We ran HSEsol on a nanosheet of Si2Se [Cmcm] (3 layers thick) and found that its electron affinity (EA) is 4.6 eV.
We ran PET-OMAD-S+D3(BJ) (machine-learned potential) on W2Se3Te [P2/m] and found that its ΔHf is -0.4 eV per atom.
We ran PBEsol on Cd incorporated on the Ag sublattice in Ca2Pd2Ag [C2/m] (substituted fraction x = 1/6) (remark: doubtful: it relaxed to a cell whose proportions differ from the given one's by over 8%) and found that its substitution energy is -0.3 eV.
We ran HISS+SOC on La2Ir2Al3 [C2/m] and found that its calculated bandgap energy is 0.0 eV.